HfZr2TiN4 (Pmmm) / r²SCAN / electronic DOS in a window of about ±0.2 eV centered on the Fermi energy 0.345 states/eV per atom
Ti-Ta-Au compound TiTaAu (P4/nmm) / rev-vdW-DF2 / electronic DOS in a window of about ±0.2 eV centered on the Fermi energy 0.924 states/eV per atom